Calculated properties

Compound, Symmetry, Functional, min. optical phonon freq. at Γ (imag. as negative) [cm^-1]
Sn2Ge5C, R3m, DFT-PBEsol, 22.56